CsAgZrTe3 (P2_1/m); r2SCAN+rVV10; bulk modulus: 26 GPa
Mg4RhGa3 (Pmm2); DFT (r2SCAN); bulk modulus: 66 GPa
Ta2Se3 (P2_1/m); DFT (r2SCAN); bulk modulus: 71 GPa
NbTe4Br (C2/c); r2SCAN+rVV10; bulk modulus: 24 GPa